Calculated properties

When a nearest-neighbor Hf_La–Oᵢ pair in hexagonal lanthana in No. 164 (charge +2, spin 1/2, about C1 symmetry, nucleus: La with 8 O at 2.34 to 3.14 Å, 4.88 Å from the atom with the most spin) is calculated with PBEsol on HSE06 geometries (remark: the isotropic part lacks core polarization), the A_iso(¹³⁹La) is 7.64 MHz and the b(¹³⁹La) (A∥ = a_iso + 2b) is 8.22 MHz.